Computed values

We ran r²SCAN + spin-orbit coupling on LiTlSnF<sub>4</sub> (P2<sub>1</sub>/m) and found that its spin-splitting energy ΔE (VB) is 0.00 meV, its linear-in-k valence-band spin-splitting parameter is 0.00 eV Å, its CB spin splitting is 0.00 meV and its spin-splitting strength α in the conduction band is 0.00 eV Å.

When C<sub>6</sub>H<sub>7</sub>IN<sub>2</sub>S (P-1) is calculated with r²SCAN+rVV10, the theoretical band-gap energy is 1.57 eV.

When Na<sub>8</sub>As<sub>2</sub>Te (Immm) is calculated with r²SCAN+rVV10, the shortest Na–Na distance is 2.94 angstrom, the Na–As nearest-neighbor distance is 2.97 angstrom and the Na–Te nearest-neighbor distance is 3.15 angstrom.

When MgPdP (P2<sub>1</sub>/m) is calculated with DFT-r2SCAN, the V/N is 15.7 A^3/atom.